[scalar-relativistic r2SCAN] Sc + La system (two neutral atoms in free space), lowest state identified, negative values mean the lanthanum end is negative: dipole moment (2.2 Å apart) = 1.78 D, dipole moment (2.4 Å apart) = 2.76 D
[r2SCAN+rVV10] a single Ir adatom on Cu(110) under 3% of biaxial compression: distance to the nearest Cu atom (at the easiest hop's saddle) = 2.40 Å, height above the clean surface's outermost atom (at the easiest hop's saddle) = 0.99 Å, Bader charge (at the easiest hop's saddle) = -0.59 e, magnitude of its Hirshfeld spin moment (at the easiest hop's saddle) = 0.00 μB
[r2SCAN + Boltzmann transport with a constant mean free path] Cd1 La2 Rh2 (space group No. 127), at the r2SCAN equilibrium geometry (remark: this method missed its lab check): apparent carrier density from the size of the mean Hall coefficient at 295 K = 1.58 ×10²² cm⁻³, Hall mobility at 295 K per nm of mean free path = 1.66 cm²/(V s)
[r²SCAN] GaN (gallium nitride), substitutional technetium impurity at the gallium site, N↑ − N↓ equivalent to 2 μB at q = +2 and 1 μB at q = +1 (remark: this method missed its lab check): transition level above valence band (+2/+1) = 1.19 eV, transition level below conduction band (+2/+1) = 1.18 eV
[HSE06+rVV10 on r2SCAN+rVV10 geometries] Ag (single atom) / free-standing pristine 1L 1T-SnS₂ (remark: the same calculation in r2SCAN+rVV10 missed its lab check): binding energy (at its deepest site, against the free atom, positive if bound) = 1.53 eV, energy relative to the free atom (at the transition state for passing through) = 1.33 eV
[r2SCAN+rVV10] InP(100)-(2×2), ending in P dimers with one H each, etch step *PH + HBr(g) → Br (on 2 In) + *PH-H (HBr splitting its H-Br bond), 1.39 nm² slab cell: length of the new P-H bond in the product = 1.42 Å
[r²SCAN] amorphous In-Ga-O with In:Ga = 1:1, O atom (bonded to 2 In and 1 Ga; to 2 In and 2 Ga without the defect; 2.44 Å from the defect) at interstitial H (charge -1; as H on metal; nearest metals Ga at 1.5 Å, In at 1.9 Å, In at 3.1 Å, Ga at 3.2 Å and Ga at 3.2 Å) (remark: such values missed their lab check; a learned potential made the glass; usually not the lowest form at this charge): quadrupole coupling C_Q of ¹⁷O = 5.35 MHz, field-gradient asymmetry η = 0.74
[r2SCAN+rVV10] AlCl3 adsorbed on zinc-blende ZnS(110), with one H2S for each top Zn, a third of them split into SH and H, associative (non-dissociative) adsorption at 0.82 nm⁻²: shortest bond from adsorbate Al to surface S = 2.33 Å, shortest hydrogen bond (S-H···Cl, from the surface's H to the acceptor) = 2.30 Å, largest change in Al-Cl bond length on adsorption = 0.087 Å
[r2SCAN ΔSCF on r2SCAN+rVV10 geometries] low-cristobalite SiO₂(101) with surface Si–CH₃ species at an areal density of 4.9 nm⁻², surface C atom (bonded to 3 H, and to N of the adsorbate; 2.3 Å above the adsorbate-free surface's top heavy atom) beside reacted Sn(NMe2)4 (split into C7H21N3Sn (with CH3 from the slab, with no bond to the surface) and C2H6N (on Si)), coverage 0.61 × 10¹⁴ cm⁻² (remark: its lab check passed, but had no case like this; other products may be lower): core-level C 1s binding energy (from the vacuum level of the adsorbate-free surface, calibrated to one measured line) = 290.95 eV
[HSE06 on r2SCAN geometries] amorphous InGaZnO_x (In/Ga/Zn molar ratio 4/2/3), O atom (bonded to 1 In, 1 Ga and 2 Zn; 2.82 Å from the defect) at an O vacancy holding two H (charge +2; as one H on metal and a hydroxyl; the missing O was bonded to 2 In and 2 Ga; nearest metals Ga at 1.8 Å, Ga at 2.2 Å, In at 2.4 Å, In at 2.5 Å and Zn at 3.5 Å) (remark: such values missed their lab check; a learned potential made the glass): quadrupole coupling C_Q of ¹⁷O = -2.12 MHz
[RPBE//r2SCAN+rVV10] pristine TiN(100), reaction CHO2* → CHO* + O* at a full inhibitor layer of HCOOH (bound by HCOOH → CHO2* + ½ H2; 5.6 per nm²), in-plane cell area 1.78 nm² (remark: r2SCAN+rVV10 missed its lab check on layers' densities and losses; the products may lie far above their lowest places): reaction energy (to the adsorbed products) = 2.31 eV
[PBE0-D3(BJ) on r2SCAN+rVV10 geometries] amorphous Si₂N₂O network, one N2 molecule, migration bottleneck of one amorphous cell, 5 Si, 4 N and 1 O in the ring, nearest atom of the unperturbed glass 1.87 Å from the centre, shortest contact N···O = 2.18 Å (remark: not checked against measurements; a learned potential made the glass; for the intact gas, which may also react with the glass): barrier to permeation (highest point of the easiest path through the glass, relative to the free gas) = 4.74 eV, barrier to diffusion (highest point of the easiest path through the glass, relative to the lowest site) = 4.55 eV
[ωB97X-D3(BJ)] the product complex of the gas-phase reaction H2O + Si(OH)3(Si(OH)3) → SiH(OH)3 + Si(OH)4, singlet; second reactant: a molecular model of an oxygen vacancy, which is an Si-Si bond; surface modeled: silica: Si-O distance (bond that the reaction forms) = 1.65 Å, Si-O Mayer bond order (bond that the reaction forms) = 1.15
[CCSD(T)//ωB97X-D3(BJ)] gas-phase dissociative ionization e⁻ + P(vinyl) → P + C2H3⁺ + 2 e⁻ (remark: not checked against measurements): thermochemical threshold energy at 0 K = 12.16 eV
[HSE06 on r2SCAN+rVV10 geometries] yttrium and niobium co-doped ZrO₂, monoclinic P21/c polymorph, 12.5% and 12.5% of cation sites respectively, σ = 0, single SQS configuration, Zr₂₄Y₄Nb₄O₆₄ (remark: not checked against measurements): calculated band gap (counting any defect levels) = 4.39 eV
[HSE06 on r2SCAN geometries] Rh interstitial in hydrogenated amorphous silicon carbonitride (a-SiCN:H, 39 at.% H), q = +1, mean over supercells (remark: not checked against measurements; the glass is a bond-switching model; a lower path may be missing): barrier to migrate 10 Å from its lowest site = 2.70 eV